| compound | space group | system | functional | remark | result |
|---|---|---|---|---|---|
| HfH(NH)F* → Hf(NH)F* + H* on Hf/N-terminated HfN(100) | - | - | rev-vdW-DF2 | - | Hf-H bond length in the transition state (breaking bond) 3.36 Å; abs(ν_imag) at the TS, rigid slab 348 cm^-1; net Bader charge on the adsorbate in the activated complex -1.08 e; E_ZPE(TS) − E_ZPE(IS) -0.07 eV |
| amorphous ternary oxide containing gallium and zinc in a mole ratio of 1 to 1 | - | O atom (bonded to 1 Ga and 2 Zn; 3.27 Å from the defect) at an O vacancy (charge +2; the missing O was bonded to 3 Ga; nearest metals Ga at 1.8 Å, Ga at 1.8 Å, Ga at 2.3 Å, Zn at 3.3 Å and Zn at 3.4 Å) | r2SCAN | such values missed their lab check; a learned potential made the glass; includes a lasting rearrangement of the glass | ¹⁷O quadrupolar coupling constant C_Q 4.37 MHz; EFG tensor asymmetry 0.23 |
| the gas-phase protolysis MoO2Cl2 + CH3C(O)OH → MoO2(CH3C(O)O)Cl + HCl | - | - | ωB97M-V//ωB97X-D3(BJ) | - | ratio of the Eckart tunneling-corrected to the uncorrected rate constant for the highest TS at 100 °C 1; ratio of the Eckart tunneling-corrected to the uncorrected rate constant for the highest TS at 200 °C 1; ratio of the Eckart tunneling-corrected to the uncorrected rate constant for the highest TS at 300 °C 1; ratio of the Eckart tunneling-corrected to the uncorrected rate constant for the highest TS at 400 °C 1 |
| single O atom adsorbed on V(110) | - | - | RPBE | the same calculation in r2SCAN+rVV10 missed its lab check on barriers; the slab's magnetism may be an artefact | ΔE_hop, easy direction 0.491 eV |
| CuCl2(001) | - | top Cu atom (originally bonded to 4 Cl) carrying 2 CF3COO (the surface has 2 Cl fewer), 1.67 nm² cell | r²SCAN+rVV10 | a lower magnetic state may exist | Bader partial charge on the copper atom 1.09 e; sum of the Bader charges of the ligands -1.33 e; Δz(Cu), outward positive 0.29 Å; shortest Cu-surface bond distance, d_min 2.25 Å; remaining back-bond count of the Cu atom to the surface 3 |
| gaseous SnF | - | name: tin monofluoride | binary-encounter-Bethe (BEB) theory on G0W0 levels//ωB97X-D3(BJ) | not checked against measurements | 8 eV total electron ionisation (EI) cross-section 0.194 Å²; 10 eV total electron ionisation (EI) cross-section 0.660 Å²; 12 eV total electron ionisation (EI) cross-section 1.05 Å²; 15 eV total electron ionisation (EI) cross-section 1.76 Å²; 20 eV total electron ionisation (EI) cross-section 2.96 Å²; 30 eV total electron ionisation (EI) cross-section 4.39 Å² |
| initially bare 4H-SiC(11-20) after adsorption of 0.9 HBr per nm² | - | reaction HBr(g) → HBr(surface, split or whole), 1.07 nm² cell | HSE06//r²SCAN+rVV10 | r2SCAN+rVV10 missed its lab check on metals | integral reaction energy at this coverage, averaged from zero coverage -3.17 eV |
| amorphous In-Ga-Zn oxide (In:Ga:Zn = 2:1:2) | - | Zn atom (with a share of the trapped electrons; neighbours O at 1.91, 2.03, 2.18 and 2.34 Å; nearest metal Zn at 2.44 Å; 2.59 Å from the defect) at interstitial H (charge -1; as a hydroxyl; nearest metals Zn at 2.6 Å, In at 2.6 Å, In at 2.9 Å, In at 2.9 Å and In at 3.0 Å) | r2SCAN | not checked against measurements; a learned potential made the glass; it may ionize in a larger cell; metals trap two of the electrons, and in HSE06 such forms are almost never as stable as charge +1; without the cell's charged background, about 0.2 eV higher per unit of positive charge; with the core hole its sign may differ | initial-state contribution to the Zn 1s binding energy shift from the average over Zn atoms in the defect-free film 0.33 eV; initial-state Zn 1s core-level shift (CLS) from the same atom's binding energy in the pristine structure 0.23 eV |
| Ge(100)-(2×1) surface with every surface dimer terminated by one H per atom | - | etch step (*Ge)2GeBr2 + Br(g) → (*Ge)GeBr3 + *Ge• (Br• breaking the Ge-Ge back bond; once the site has reacted with 1 HBr), 1.28 nm² cell | rev-vdW-DF2//r²SCAN+rVV10 | r2SCAN+rVV10 missed its lab check on barriers; a barrierless path may exist; its electronic state is in doubt; semilocal DFT tends to lower or remove radicals' barriers; the path was followed in a higher electronic state; the saddle covers only part of the step | barrier height measured from the adsorbed state 0.02 eV; reverse barrier height referenced to an intermediate 0.20 eV; overall activation barrier (maximum energy increase from any state to a subsequent one) 0.20 eV |
| (10-10) surface of LaCl3 | - | reaction La(PF3)2* + 3 Cl* → La vacancy + LaCl3(PF3)2(g) at a top La atom (originally bonded to 8 Cl), 1.96 nm² cell | ωB97M-V//r²SCAN+rVV10 | not checked against measurements; a state may be metastable | E_des(etch product) 4.44 eV |
| amorphous In-Ga-Zn oxide (In:Ga:Zn = 3:2:1) | - | O atom (bonded to 1 In and 2 Ga; 2.66 Å from the defect) at an O vacancy holding one H (charge +1; as H on metal; the missing O was bonded to 1 In, 1 Ga and 2 Zn; nearest metals In at 2.0 Å, Zn at 2.1 Å, Zn at 2.3 Å, Ga at 2.5 Å and In at 3.6 Å) | r2SCAN | such values missed their lab check; a learned potential made the glass; includes a lasting rearrangement of the glass; the sign means little, as η is near 1 | ¹⁷O quadrupolar coupling constant C_Q 4.91 MHz; EFG tensor asymmetry 0.98 |
| amorphous multicomponent oxide with In, Ga and Zn cations in a mole ratio of 1:2:1 | - | Ga atom (bonded to 4 O at 1.82 to 1.88 Å), defect-free, quenched sample 5 | LAK on r²SCAN geometries | such values missed their lab check; a learned potential made the glass | ⁷¹Ga quadrupolar coupling constant C_Q 16.2 MHz |
| adsorbed SiH3CH3 on a NiSi(111) surface terminated by nickel and silicon and already carrying 1.9 acetylacetonate ligands per square nanometer | - | 1.54 nm² cell, acac: acetylacetonate | r²SCAN+rVV10//rev-vdW-DF2 | the same calculation in rev-vdW-DF2 missed its lab check on clean surfaces | adsorption energy ΔE_ads (exothermic negative) -0.44 eV |
| gas-phase dissociation SeCl(NEt2)⁺ → SeCl + NEt2⁺ (rearranged) | - | - | ωB97M-V//ωB97X-D3(BJ) | not checked against measurements; the ion is at best metastable | dissociation energy at 0 K -0.59 eV |
| interstitial germanium near the interface of a HfO2/SiO2 stack on Si0.75Ge0.25(001) strained to the Si lattice | - | 1.4 Å into the amorphous SiO2 from interface 4, the lower (001) face of Si0.75Ge0.25 against SiO2, bonded to 3 O at charge +2, bonded to 1 H + 1 O + 2 Si at charge 0 | TASK | one site in one model; one charge is only metastable; the defect moves or rebonds away from this site; not converged with the cell's size; its depth differs with its charge; the same calculation in HSE06 missed its lab check | thermodynamic charge transition level ε(+1/0) referenced to the Si0.75Ge0.25 valence band maximum -2.37 eV |
| (0001)-oriented wurtzite-phase ZnO, surface-hydroxylated to 5.6 bridging OH groups/nm² | - | C atom (in C5H7O2; bonded to 3 H and C; one of 2 alike) of reacted acetylacetone (enol) (split into C5H7O2 (on Zn) and H (on O)), coverage 0.92 per nm² | PBEsol ΔSCF on r²SCAN+rVV10 geometries | not checked against measurements; the slab has an unscreened polarization field; other products may be lower | C 1s BE shift relative to the free Hacac molecule (C bonded to 3 H and C), 2-atom average -2.17 eV |
| bare Pt(111) surface | - | ordered monolayer of the phosphonic acid C12H27O3P (R-PO(OH)2 → RPO3H* + ½ H2, R = dodecyl), 4.28 molecules per nm², 2 per cell | rev-vdW-DF2 | this kind of calculation missed its lab check; such tilts were far too large | mean tilt angle θ of the tails relative to the surface normal 43 ° |
| C substituting for Hf near the a-HfO2/a-SiO2 interface | - | 0.1 Å into the amorphous SiO2 from interface 2, at a site bonded to 7 O | HSE06 | one site in one model; includes a wider rearrangement of the stack; not converged with the cell's size; this method missed its lab check | ε(0/-2) − E_VBM, a-HfO2 3.73 eV; E_CBM(a-HfO2) − ε(0/-2) 1.82 eV; ε(0/-2) − E_VBM, a-SiO2 4.20 eV; E_CBM(a-SiO2) − ε(0/-2) 3.28 eV; ε(-2/-4) − E_VBM, a-HfO2 4.75 eV; E_CBM(a-HfO2) − ε(-2/-4) 0.80 eV |
| the reaction MoCp2* → Mo(Cp)* + (Cp)* on Si-terminated Mo5Si3(110) | - | - | RPBE//rev-vdW-DF2 | the barrier may be far too high, as the path may not begin at the reactant's lowest pose; the saddle is mainly another motion than the bond's breaking | forward activation barrier from the adsorbed reactant 1.25 eV |
| α-quartz germanium(IV) oxide | - | complex of a P dopant on a Ge site and a N dopant on an O site, in its lowest form at each charge | HSE06 | not checked against measurements | P_min (q = 0), lowest principal value of the elastic dipole tensor Pij (P > 0 for expansion) -4.2 eV; second-largest principal component of the elastic dipole tensor for charge state 0 (positive if the defect expands the lattice) -2.2 eV; largest principal value of the elastic dipole tensor in charge state 0 (positive for lattice expansion) -0.6 eV |
| clean rutile-TiO2(110) slab | - | Mo atom (in F4Mo; bonded to 4 F, and to 2 O of the surface) of reacted MoF6 (split into F4MoO (with O from the slab, on O and Ti) and 2 × F (on Ti)), coverage 0.87 per nm² | r²SCAN ΔSCF on r²SCAN+rVV10 geometries | not checked against measurements; other products may be lower; less sure for a transition metal in a compound | initial-state contribution to the Mo 3d5/2 core-level shift relative to Mo bonded to 6 F in gas-phase MoF6 -2.79 eV |
| hexagonal La2O3 | P-3m1 | Si on La's site next to Y on La's site, in its lowest form at each charge | DD-r²SCAN | not checked against measurements | P_min (q = +1, EF at VBM), lowest principal value of the elastic dipole tensor Pij (P > 0 for expansion) -20.3 eV; intermediate principal value of the elastic dipole tensor (positive = expansive) for charge state +1, Fermi level at the VBM -18.2 eV; highest elastic dipole principal value for the defect with charge +1, Fermi level at the top of the valence band (expansion positive) 1.6 eV |
| aqueous Si-O scission with F⁻ as the etching species (Si(OSiH3)(OH)2-OSiH3 cluster for SiO2) | - | 1 further explicit water, etchant at 1 mol/L, associative path | r²SCAN-D4/SMD//B3LYP-D4 | this method missed its lab check; with so few waters the separated reactants lie too high, so the etchant seems too reactive | Gibbs free energy of the reactant complex relative to the separated reactants at 25 °C -26.9 kJ mol⁻¹; ΔG_TS1 relative to the sum of the isolated reactants (Si–F bond making, T = 25 °C) -2.3 kJ mol⁻¹; relative Gibbs energy of the intermediate adduct (25 °C, separated reactants taken as zero) -19.6 kJ mol⁻¹; ΔG(isolated reactants → transition state 2) for cleavage of the Si–O bond at 25 °C 19.5 kJ mol⁻¹; relative free energy of the product complex (PC) at 25 °C, with the sum of the isolated reactants set to zero -14.4 kJ mol⁻¹ |
| Sb on the Si site at the coincidence interface between tetragonal MoSi2(110) and N-terminated TiN(111) | - | one solute atom per 0.71 nm², matched at 4:9 surface cells, rotated by 0.1°, TiN strained by 0.9% and 0.6% | PBEsol | the same calculation in r2SCAN missed its lab check; an idealized interface, with no sites tried inside the TiN; the fracture surfaces are metastable | effect of solute on work of separation, per solute atom, Rice-Wang (positive = cohesion-enhancing, negative = embrittling), TiN-side fracture surface carrying the solute -0.17 eV |